Formula  Symmetry  System  Functional  Density of states within about 0.2 eV of the Fermi energy [states/eV per atom]  Strain energy [meV atom⁻¹]  Mean in-plane normal stress in the tension-positive convention [GPa]
Ni3AgCu2Sn2  Pmm2  +3.6% biaxial strain in the (001) plane, other dimensions held  GGA-PBE  0.659  29.14  8.122